Simulation summary

| Crystal | System | Theory | Remark | Result |
|---|---|---|---|---|
| charge-compensated Al-doped HfO₂, space group Pbcn (No. 60), 12.5% cation-site doping, 3.12% of O sites vacant | -2% biaxial strain relative to the polar phase's (001) plane, lowest-energy orientation for this phase, one Hf₂₈Al₄O₆₂ SQS cell | HSE06 on r2SCAN+rVV10 geometries | not checked against measurements; a more distorted form of the stress-free polar phase is lower | energy relative to the polar Pca21 film -85.2 meV per formula unit |
| an extra N atom in amorphous Ru37Ta37N26 | in one cell, at the most stable site, with nearby atoms Ru 2.00, Ta 2.04, Ta 2.05, Ta 2.06 Å away, without zero-point energy | RPBE on rescaled r2SCAN geometries | not checked against measurements; a learned potential made the glass | solution energy at the most stable site (per atom, from N2 gas) -0.77 eV |
| regular silicon–oxygen bond near the interface of monoclinic HfO₂(001) on amorphous SiO₂ | 0.6 Å into the amorphous SiO2 from interface 1, total charge 0, reaction: Si-O + HCl → Si-Cl + H-O | RPBE | one path at one site in one model; the bonds that change differ from those named; an end point may not be fully relaxed; not checked against measurements | energy of the initial state relative to the neutral site alone and HCl in the gas 0.57 eV; energy of the transition state relative to the neutral site alone and HCl in the gas 2.76 eV; energy of the final state relative to the neutral site alone and HCl in the gas 1.84 eV |
| MoF₅* + H* → MoF₄* + HF* on Si-terminated Mo₅Si₃(110) | - | rev-vdW-DF2 | a much lower path may exist | Mo-F distance in the transition state (breaking bond) 2.10 Å; F-H distance in the transition state (forming bond) 1.25 Å; magnitude of the transition state's imaginary frequency (rigid slab) 1057 cm-1; net Bader charge on the adsorbate in the transition state -1.29 e; zero-point correction to the forward barrier -0.09 eV |